[DFT (r2SCAN)] a-InGaZnO₄ (cooling rate 270 K/ps), Ga atom (bonded to 5 O; 2.57 Å from the defect) at interstitial H (charge -1; as a hydroxyl; nearest metals Ga at 2.5 Å, Ga at 2.6 Å, Zn at 2.6 Å, In at 2.7 Å and Ga at 2.8 Å) (remark: not checked against measurements; a learned potential made the glass; it may ionize in a larger cell; metals trap two of the electrons, and in HSE06 such forms are almost never as stable as charge +1; includes a lasting rearrangement of the glass; without the cell's charged background, about 0.2 eV higher per unit of positive charge; with the core hole its sign may differ): initial-state Ga 1s core-level shift (CLS) from the mean Ga binding energy in the defect-free film = 0.14 eV, defect-induced initial-state shift in the Ga 1s binding energy of the same atom = 0.19 eV
[DFT (r2SCAN)] glassy Ga₂O₃, Ga atom (bonded to 4 O; 3.52 Å from the defect) at interstitial H (charge +1; as a hydroxyl; nearest metals Ga at 2.4 Å, Ga at 2.5 Å, Ga at 2.6 Å, Ga at 2.6 Å and Ga at 2.7 Å) (remark: not checked against measurements; a learned potential made the glass; without the cell's charged background, about 0.2 eV higher per unit of positive charge; with the core hole its sign may differ): initial-state Ga 1s core-level shift (CLS) from the mean Ga binding energy in the defect-free film = -0.22 eV, defect-induced initial-state shift in the Ga 1s binding energy of the same atom = 0.04 eV